Calculations on barium palladium gallium germanide (Ba2Pd4Ga3Ge) in P-4m2 with r2SCAN yield an electric field gradient V_zz at Ba of 1.71 ×10²¹ V/m², an asymmetry parameter of the electric field gradient at Ba of 0.41, an absolute value of the nuclear quadrupole coupling constant of barium of 9.74 MHz, a highest ν_NQR(Ba) of 5.00 MHz, an electric field gradient V_zz at Ge of -7.17 ×10²¹ V/m² and an asymmetry parameter of the electric field gradient at Ge of 0.00. Calculations on lanthanum scandium rhodium germanide (La2ScRh3Ge4) in P-4m2 with r2SCAN yield an electric field gradient V_zz at La of 5.65 ×10²¹ V/m², an asymmetry parameter of the electric field gradient at La of 0.35, an absolute value of the nuclear quadrupole coupling constant of lanthanum of 28.2 MHz, a highest ν_NQR(La) of 5.96 MHz, an electric field gradient V_zz at Sc of 1.35 ×10²¹ V/m² and an asymmetry parameter of the electric field gradient at Sc of 0.00. With r2SCAN, we obtain for TiSb in P63/mmc an electric field gradient V_zz at Ti of -1.83 ×10²¹ V/m², an asymmetry parameter of the electric field gradient at Ti of 0.00, an absolute value of the nuclear quadrupole coupling constant of titanium of 10.9 MHz and a highest ν_NQR(Ti) of 2.34 MHz. Calculations on Tl2Y2PaS6 in C2/m with r2SCAN+rVV10 yield an electric field gradient V_zz at Tl of -7.14 ×10²¹ V/m², an asymmetry parameter of the electric field gradient at Tl of 0.08, an electric field gradient V_zz at Y of 2.49 ×10²¹ V/m² and an asymmetry parameter of the electric field gradient at Y of 0.20. Calculations on C14H11NO3 in P21 with r2SCAN+rVV10 yield an electric field gradient V_zz at N of -3.14 ×10²¹ V/m², an asymmetry parameter of the electric field gradient at N of 0.06, an absolute value of the nuclear quadrupole coupling constant of nitrogen of 1.55 MHz and a highest ν_NQR(N) of 1.19 MHz. Calculations on C11H12N2O4S in P-1 with r2SCAN+rVV10 yield an electric field gradient V_zz at S of 8.59 ×10²¹ V/m², an asymmetry parameter of the electric field gradient at S of 0.33, an absolute value of the nuclear quadrupole coupling constant of sulfur of 14.4 MHz and a highest ν_NQR(S) of 7.34 MHz. With r2SCAN, we obtain for La3Ni2Ga in P21/c an electric field gradient V_zz at Ga of -5.37 ×10²¹ V/m², an asymmetry parameter of the electric field gradient at Ga of 0.79, an absolute value of the nuclear quadrupole coupling constant of gallium of 22.2 MHz and a highest ν_NQR(Ga) of 12.2 MHz. Calculations on beta2-Na2ThF6 with r2SCAN yield an electric field gradient V_zz at Na of 0.83 ×10²¹ V/m², an asymmetry parameter of the electric field gradient at Na of 0.00, an absolute value of the nuclear quadrupole coupling constant of sodium of 2.08 MHz, a highest ν_NQR(Na) of 1.04 MHz, an electric field gradient V_zz at Th of -1.43 ×10²¹ V/m² and an asymmetry parameter of the electric field gradient at Th of 0.00. With r2SCAN+rVV10, we obtain for rubidium ytterbium magnesium arsenide (Rb2YbMgAs2) in P-4m2 an electric field gradient V_zz at Rb of 0.76 ×10²¹ V/m², an asymmetry parameter of the electric field gradient at Rb of 0.24, an absolute value of the nuclear quadrupole coupling constant of rubidium of 2.46 MHz, a highest ν_NQR(Rb) of 1.24 MHz, an electric field gradient V_zz at Mg of 1.02 ×10²¹ V/m² and an asymmetry parameter of the electric field gradient at Mg of 0.00. Calculations on Ag3TaSe2S2 in Cmm2 with r2SCAN+rVV10 yield an electric field gradient V_zz at Ta of 4.10 ×10²¹ V/m², an asymmetry parameter of the electric field gradient at Ta of 0.86, an absolute value of the nuclear quadrupole coupling constant of tantalum of 315 MHz, a highest ν_NQR(Ta) of 62.0 MHz, an electric field gradient V_zz at Se of -3.38 ×10²¹ V/m² and an asymmetry parameter of the electric field gradient at Se of 0.06. With r2SCAN, we obtain for intermetallic BaSr8Ca4 in I4/m an electric field gradient V_zz at Ba of -1.42 ×10²¹ V/m², an asymmetry parameter of the electric field gradient at Ba of 0.00, an absolute value of the nuclear quadrupole coupling constant of barium of 8.10 MHz, a highest ν_NQR(Ba) of 4.05 MHz, an electric field gradient V_zz at Ca of -0.39 ×10²¹ V/m² and an asymmetry parameter of the electric field gradient at Ca of 0.17. With r2SCAN+rVV10, we obtain for RhGeSe4 in C2/m an electric field gradient V_zz at Rh of 2.63 ×10²¹ V/m², an asymmetry parameter of the electric field gradient at Rh of 0.87, an electric field gradient V_zz at Ge of -4.08 ×10²¹ V/m², an asymmetry parameter of the electric field gradient at Ge of 0.58, an absolute value of the nuclear quadrupole coupling constant of germanium of 19.4 MHz and a highest ν_NQR(Ge) of 3.14 MHz. With r2SCAN, we obtain for intermetallic Ta3Mn2Fe in P4/mmm an electric field gradient V_zz at Mn of -0.22 ×10²¹ V/m², an asymmetry parameter of the electric field gradient at Mn of 0.00, an absolute value of the nuclear quadrupole coupling constant of manganese of 1.79 MHz, a highest ν_NQR(Mn) of 0.536 MHz, an electric field gradient V_zz at Fe of -0.37 ×10²¹ V/m² and an asymmetry parameter of the electric field gradient at Fe of 0.00. With r2SCAN+rVV10, we obtain for rubidium lead rhodium chloride (RbPbRhCl6) in P312 an electric field gradient V_zz at Rb of -1.78 ×10²¹ V/m², an asymmetry parameter of the electric field gradient at Rb of 0.00, an absolute value of the nuclear quadrupole coupling constant of rubidium of 5.76 MHz, a highest ν_NQR(Rb) of 2.88 MHz, an electric field gradient V_zz at Pb of 14.1 ×10²¹ V/m² and an asymmetry parameter of the electric field gradient at Pb of 0.00. Calculations on intermetallic Ca3Cu2Ag4 in C2/m with r2SCAN yield an electric field gradient V_zz at Cu of 3.76 ×10²¹ V/m², an asymmetry parameter of the electric field gradient at Cu of 0.19, an absolute value of the nuclear quadrupole coupling constant of copper of 20.0 MHz and a highest ν_NQR(Cu) of 10.1 MHz. With r2SCAN, we obtain for yttrium scandium sulfide (Y4ScS4) in I4/m an electric field gradient V_zz at Y of 0.10 ×10²¹ V/m², an asymmetry parameter of the electric field gradient at Y of 0.41, an electric field gradient V_zz at Sc of 0.89 ×10²¹ V/m², an asymmetry parameter of the electric field gradient at Sc of 0.00, an absolute value of the nuclear quadrupole coupling constant of scandium of 4.74 MHz and a highest ν_NQR(Sc) of 1.02 MHz. Calculations on niobium gallium boride (Nb5GaB2) in I4/mcm with r2SCAN yield an electric field gradient V_zz at Ga of 0.99 ×10²¹ V/m², an asymmetry parameter of the electric field gradient at Ga of 0.00, an absolute value of the nuclear quadrupole coupling constant of gallium of 4.11 MHz, a highest ν_NQR(Ga) of 2.06 MHz, an electric field gradient V_zz at B of 0.58 ×10²¹ V/m² and an asymmetry parameter of the electric field gradient at B of 0.18. Calculations on yttrium palladium telluride (YPd7Te2) in I4/mmm with r2SCAN yield an electric field gradient V_zz at Y of 0.81 ×10²¹ V/m², an asymmetry parameter of the electric field gradient at Y of 0.00, an electric field gradient V_zz at Te of 5.46 ×10²¹ V/m² and an asymmetry parameter of the electric field gradient at Te of 0.00. With r2SCAN, we obtain for AgGe2AsS6 in C2/c an electric field gradient V_zz at Ag of -15.3 ×10²¹ V/m², an asymmetry parameter of the electric field gradient at Ag of 0.63, an electric field gradient V_zz at Ge of 5.26 ×10²¹ V/m², an asymmetry parameter of the electric field gradient at Ge of 0.29, an absolute value of the nuclear quadrupole coupling constant of germanium of 24.9 MHz and a highest ν_NQR(Ge) of 4.12 MHz. Calculations on CaTiTa(PO4)3 in R3c with r2SCAN+U yield an electric field gradient V_zz at Ca of -4.33 ×10²¹ V/m², an asymmetry parameter of the electric field gradient at Ca of 0.00, an absolute value of the nuclear quadrupole coupling constant of calcium of 4.27 MHz, a highest ν_NQR(Ca) of 0.915 MHz, an electric field gradient V_zz at Ti of -8.97 ×10²¹ V/m² and an asymmetry parameter of the electric field gradient at Ti of 0.02. Calculations on rhodium iridium boride (RhIr5B4) in C2/m with r2SCAN yield an electric field gradient V_zz at Rh of 6.38 ×10²¹ V/m² and an asymmetry parameter of the electric field gradient at Rh of 0.02. Calculations on strontium lanthanum phosphide (SrLa2P) in R3m with r2SCAN+rVV10 yield an electric field gradient V_zz at Sr of -2.53 ×10²¹ V/m², an asymmetry parameter of the electric field gradient at Sr of 0.00, an absolute value of the nuclear quadrupole coupling constant of strontium of 18.7 MHz, a highest ν_NQR(Sr) of 3.11 MHz, an electric field gradient V_zz at P of 0.50 ×10²¹ V/m² and an asymmetry parameter of the electric field gradient at P of 0.00. Calculations on intermetallic Y4Pd12Cu in Im-3m with r2SCAN yield an electric field gradient V_zz at Y of 0.55 ×10²¹ V/m², an asymmetry parameter of the electric field gradient at Y of 0.00 and an electric field gradient V_zz at Cu of 0.00 ×10²¹ V/m². With r2SCAN, we obtain for Cs3Ge2BO7 in C2/c an electric field gradient V_zz at Ge of -8.56 ×10²¹ V/m², an asymmetry parameter of the electric field gradient at Ge of 0.67, an absolute value of the nuclear quadrupole coupling constant of germanium of 40.6 MHz, a highest ν_NQR(Ge) of 6.51 MHz, an electric field gradient V_zz at B of -0.124 ×10²¹ V/m² and an asymmetry parameter of the electric field gradient at B of 0.75. Calculations on intermetallic Ni2RuIr in Cm with r2SCAN yield an electric field gradient V_zz at Ru of -1.51 ×10²¹ V/m², an asymmetry parameter of the electric field gradient at Ru of 0.57, an absolute value of the nuclear quadrupole coupling constant of ruthenium of 16.8 MHz and a highest ν_NQR(Ru) of 4.77 MHz. With r2SCAN, we obtain for Ti4CuSnN2 in P-6m2 an electric field gradient V_zz at Cu of -6.24 ×10²¹ V/m², an asymmetry parameter of the electric field gradient at Cu of 0.00, an absolute value of the nuclear quadrupole coupling constant of copper of 33.2 MHz, a highest ν_NQR(Cu) of 16.6 MHz, an electric field gradient V_zz at Sn of -27.3 ×10²¹ V/m² and an asymmetry parameter of the electric field gradient at Sn of 0.00. With r2SCAN+rVV10, we obtain for Na3Sn2Cl7 in Cmc21 an electric field gradient V_zz at Sn of -6.80 ×10²¹ V/m² and an asymmetry parameter of the electric field gradient at Sn of 0.23. Calculations on intermetallic Zr4CoAg in P4/mcc with r2SCAN yield an electric field gradient V_zz at Zr of 7.12 ×10²¹ V/m², an asymmetry parameter of the electric field gradient at Zr of 0.60, an absolute value of the nuclear quadrupole coupling constant of zirconium of 30.3 MHz, a highest ν_NQR(Zr) of 8.57 MHz, an electric field gradient V_zz at Co of -0.41 ×10²¹ V/m² and an asymmetry parameter of the electric field gradient at Co of 0.00. With r2SCAN, we obtain for scandium rhodium gallium germanide (Sc3RhGa3Ge2) in P-62m an electric field gradient V_zz at Ga of -8.90 ×10²¹ V/m², an asymmetry parameter of the electric field gradient at Ga of 0.34, an absolute value of the nuclear quadrupole coupling constant of gallium of 36.8 MHz, a highest ν_NQR(Ga) of 18.8 MHz, an electric field gradient V_zz at Ge of -8.37 ×10²¹ V/m² and an asymmetry parameter of the electric field gradient at Ge of 0.00. With r2SCAN, we obtain for calcium zinc hafnium nitride (CaZnHf2N4) in Cmcm an electric field gradient V_zz at Ca of 2.53 ×10²¹ V/m², an asymmetry parameter of the electric field gradient at Ca of 0.04, an absolute value of the nuclear quadrupole coupling constant of calcium of 2.49 MHz, a highest ν_NQR(Ca) of 0.534 MHz, an electric field gradient V_zz at Zn of -1.71 ×10²¹ V/m² and an asymmetry parameter of the electric field gradient at Zn of 0.56. Calculations on Cr3Co2N in P4132 with r2SCAN yield an electric field gradient V_zz at Cr of 3.37 ×10²¹ V/m², an asymmetry parameter of the electric field gradient at Cr of 0.50, an absolute value of the nuclear quadrupole coupling constant of chromium of 12.2 MHz, a highest ν_NQR(Cr) of 6.36 MHz, an electric field gradient V_zz at Co of -2.41 ×10²¹ V/m² and an asymmetry parameter of the electric field gradient at Co of 0.31. Calculations on CoAsTe in Pmn21 with r2SCAN yield an electric field gradient V_zz at Co of -1.19 ×10²¹ V/m², an asymmetry parameter of the electric field gradient at Co of 0.96, an absolute value of the nuclear quadrupole coupling constant of cobalt of 12.1 MHz, a highest ν_NQR(Co) of 2.33 MHz, an electric field gradient V_zz at As of 20.2 ×10²¹ V/m² and an asymmetry parameter of the electric field gradient at As of 0.06.